Computed values

DFT-PBEsol predicts that GeSi5N8 (space group Pm) (-1.2% biaxial strain in the (010) plane) has an electron effective mass of 0.49 m_e.
LDA+U predicts that LiCuAg6O4 (space group C2) (remark: doubtful: the cell's symmetry or starting geometry may have kept it from a lower structure) has an electron effective mass of 0.57 m_e.
DFT (LDA) gives Ge4SSe2Te (space group Pm) (-2.25% uniaxial strain along [010]) an electron effective mass of 0.25 m_e.
DFT-PBE predicts that Rb2FBr (space group P4/mbm) (-1% uniaxial strain along [100]) has an electron effective mass of 0.41 m_e.
GLLB-SC gives ZrS2 (zirconium(IV) sulfide) (space group P42/nmc) an electron effective mass of 0.25 m_e.
DFT-r2SCAN predicts that BeCd3S2Se2 (space group P3m1) has an electron effective mass of 0.17 m_e.
LAK predicts that Rb2Ni3S4 (space group Fmmm) (-0.75% uniaxial strain along [010]) has an electron effective mass of 1.07 m_e.
LAK predicts that Ge3Si3N8 (space group P-6) (-3% biaxial strain in the (0001) plane, other dimensions held) has an electron effective mass of 0.40 m_e.
DFT-r2SCAN predicts that BaSrHfZrO6 (space group Pmmm) (-0.5% uniaxial strain along [001]) has an electron effective mass of 0.51 m_e.
DFT (LDA) gives SnZnO2 (space group C2/m) an electron effective mass of 0.15 m_e.
DFT-PBEsol predicts that In3P2As (space group Imm2) (remark: doubtful: the gap is so narrow that the bands may be inverted) has an electron effective mass of 0.02 m_e.
PBE+D3(BJ) gives Ca2MgZn3O6 (space group R3) (-2% biaxial strain in the (0001) plane) an electron effective mass of 0.26 m_e.
DFT (LDA) predicts that BaSrHf2O6 (space group P4/mmm) has an electron effective mass of 0.45 m_e.
DFT-PBE gives Cs2SeBr3I3 (space group R3m) (remark: doubtful) an electron effective mass of 0.32 m_e.
DFT-r2SCAN gives In3GaS6 (space group R3) (+3% biaxial strain in the (0001) plane, other dimensions held) an electron effective mass of 0.07 m_e.
DFT-PBE predicts that SrLa2SnO6 (space group R32) has an electron effective mass of 0.54 m_e.
DFT-PBEsol predicts that AlAsO4 (space group P3121) (+4.5% biaxial strain in the (0001) plane) has an electron effective mass of 0.52 m_e.
DFT-PBE predicts that Pb3HfSn2O9 (space group Cmmm) has an electron effective mass of 0.37 m_e.
DFT (LDA) predicts that MgHgSe2 (space group Pm) (-0.5% biaxial strain in the (001) plane) has an electron effective mass of 0.07 m_e.
DFT (LDA) predicts that AlB7P8 (space group Imm2) has an electron effective mass of 0.34 m_e.
DFT-PBEsol predicts that Ba2ScNbO6 (space group P4/mmm) (remark: doubtful) has an electron effective mass of 0.43 m_e.
DFT-PBE predicts that La2O3 (lanthanum(III) oxide) (space group Pbcn) (remark: doubtful) has an electron effective mass of 1.86 m_e.
LAK predicts that Ge2ZrHfO6 (space group Pmm2) has an electron effective mass of 0.51 m_e.
DFT-r2SCAN gives SnGe2SiO8 (space group Imm2) an electron effective mass of 0.28 m_e.